crystal  space group  method  result
TiTa(PO4)3  R3c, No. 161  DFT (r2SCAN)  mean Ti on-site force constant 395 N/m; mean Ta on-site force constant 599 N/m; mean P on-site force constant 996 N/m; mean O on-site force constant 365 N/m
trirutile iron tellurate  -  r2SCAN+U  mean Fe on-site force constant 237 N/m; mean Te on-site force constant 678 N/m; mean O on-site force constant 232 N/m
YBiO3  R3c, No. 161  DFT (r2SCAN)  mean Y on-site force constant 237 N/m; mean Bi on-site force constant 195 N/m; mean O on-site force constant 138 N/m
Pt5ZnAs  P4/mmm, No. 123  DFT (r2SCAN)  mean Pt on-site force constant 165 N/m; mean Zn on-site force constant 72 N/m; mean As on-site force constant 165 N/m
AgPSe3  C2/m, No. 12  r2SCAN+rVV10  mean Ag on-site force constant 33 N/m; mean P on-site force constant 256 N/m; mean Se on-site force constant 116 N/m
KAu2O4  I41/a, No. 88  DFT (r2SCAN)  mean K on-site force constant 39 N/m; mean Au on-site force constant 488 N/m; mean O on-site force constant 212 N/m
Ag2CdGeTe2Se2  Fmm2, No. 42  r2SCAN+rVV10  mean Ag on-site force constant 55 N/m; mean Cd on-site force constant 69 N/m; mean Ge on-site force constant 169 N/m; mean Te on-site force constant 115 N/m; mean Se on-site force constant 114 N/m
AgCuAl2S4  I-42m, No. 121  DFT (r2SCAN)  mean Ag on-site force constant 59 N/m; mean Cu on-site force constant 59 N/m; mean Al on-site force constant 189 N/m; mean S on-site force constant 162 N/m
monoclinic SrBiO3  -  DFT (r2SCAN)  mean Sr on-site force constant 102 N/m; mean Bi on-site force constant 299 N/m; mean O on-site force constant 114 N/m
SrMoN3  P1  DFT (r2SCAN)  mean Sr on-site force constant 104 N/m; mean Mo on-site force constant 622 N/m; mean N on-site force constant 260 N/m
scandium(III) telluride  C2/m, No. 12  r2SCAN+rVV10  mean Sc on-site force constant 95 N/m; mean Te on-site force constant 91 N/m
CrVO4-type indium phosphate  -  DFT (r2SCAN)  mean In on-site force constant 264 N/m; mean P on-site force constant 1005 N/m; mean O on-site force constant 348 N/m
MgCd4S5  I-4, No. 82  r2SCAN+rVV10  mean Mg on-site force constant 114 N/m; mean Cd on-site force constant 99 N/m; mean S on-site force constant 129 N/m
ZnGaAlTe4  I-4  r2SCAN+rVV10  mean Zn on-site force constant 83 N/m; mean Ga on-site force constant 127 N/m; mean Al on-site force constant 137 N/m; mean Te on-site force constant 114 N/m
KAs4O6(N3)  P6/mmm  DFT (r2SCAN)  mean K on-site force constant 19 N/m; mean As on-site force constant 390 N/m; mean O on-site force constant 253 N/m; mean N on-site force constant 648 N/m
MgCdS2  Cm, No. 8  DFT (r2SCAN)  mean Mg on-site force constant 111 N/m; mean Cd on-site force constant 97 N/m; mean S on-site force constant 126 N/m